- antipolar o-Hf0.5Zr0.5O2 (010) film (Pbca, freestanding, 6 cation layers thick), alternating Hf/Zr planes, 2 F substituting for each of 2 O per 51 Å² per side, indexed to a 10.0 × 5.2 × 5.1 Å cell: one-shot HSE06 on r2SCAN+rVV10 orbitals and geometries (remark: not checked against measurements; the bare film is only metastable) substitution energy per O replaced with 2 F, relative to the clean slab, with HF as reactant and H2O as by-product (negative if exothermic) -2.789 eV, ionisation energy change ΔIE from the bare film (bulk band-edge reference, two-face average) -0.33 eV
- Pca2_1 ZrO2 (011) slab in vacuum (8 cation layers), c as the polar axis, uptake of 4 H2O per surface in a 38 Å² cell: one-shot HSE06 on r2SCAN+rVV10 orbitals and geometries (remark: the same calculation in r2SCAN+rVV10 missed its lab check; includes the effect of the field from its faces' net charge; the bare film is only metastable) mean H2O uptake energy per molecule, relative to the adsorbate-free film (negative if downhill) -1.049 eV